DFT results

| crystal | case | functional | remark | result |
|---|---|---|---|---|
| HF-dosed α-cristobalite SiO$_{2}$(101) (4.9 nm⁻² HF on a surface with 4.9 nm⁻² F) | recoil ejection of HF from the surface, 0 K, 1.63 nm² cell, one trajectory, 1.106 eV kick of HF as one unit along the outward surface normal, not covalently bound, F 1.21 Å beneath the topmost atom | r2SCAN molecular dynamics | may be off, as the trajectory didn't conserve energy well | force pulling the HF back (at 154.3 fs) 0.07 eV/Å |
| germanium (100) (clean p(2×2) asymmetric-dimer starting surface, HF uptake 6.3 nm⁻²) | recoil ejection of HF from the surface, 1.415 eV recoil of HF as a whole along the outward surface normal, no covalent bonds to the surface, F outermost, 1.28 nm² cell, 0 K, single trajectory | r2SCAN molecular dynamics | may be off, as the trajectory didn't conserve energy well | force pulling the HF back (at 136.3 fs) 0.11 eV/Å; force pulling the HF back (at 163.3 fs) 0.09 eV/Å; force pulling the HF back (at 191.8 fs) 0.05 eV/Å |